Simulation summary

compound; symmetry; case; method; result; lab value
zirconium rhenium telluride Zr13Re2Te12; #1; dopants close together; r2SCAN+D3(BJ)-ATM+SOC; N(E) within ~0.4 eV of EF 0.569 states/eV per atom; -
SrZrGe2O7; #5; substitutional Sb on the Ge site (Sb_Ge), 1/6 substitution; HSE06 hybrid DFT; "lattice parameter a 7.238 Å; b 8.954 Å; lattice constant c 4.910 Å; mean dopant-site bond length (CN = 4) 1.959 Å; volumetric strain based on volume per atom 1.944 %"; -
ordered MoSe1.6Te0.4; -; two-dimensional (2D) nanosheet; WC; conduction band minimum below the vacuum level 3.95 eV; -
uranium iridium silicide UIrSi3; #107; (100) surface plane, 4.1 Å thin film; PBEsol+SOC; magnetic moment 0.31 μB/atom; -
ordered Ga0.25Al0.75As; #160; neutral Al monovacancy (V_Al) (site 2 of 6), 48-atom simulation cell; HSE06 hybrid DFT; "calculated largest gap near EF 1.054 eV; calculated HOMO-LUMO gap 0.000 eV"; undoped Ga0.25Al0.75As (alloy, F-43m): band gap = 2.0 eV (300 K, indirect, Schottky barrier photoresponse)
Fe2PtNi; I-4m2; -; r2SCAN meta-GGA; magnetic moment 1.79 μB/atom; -
scandium tin bismuth nitride Sc4SnBiN2; #187; substitutional P on the N site (P_N), 1/8 substitution; HSE06 hybrid DFT; substitution energy 1.23 eV; -
Ti2SiAsTe2; -; sheet; vdW-DF-cx; electron work function 4.83 eV; -